Calculated properties

We ran r²SCAN on Ti3CrIr12 (P4/mmm) and found that its volume is 14 Å³/atom.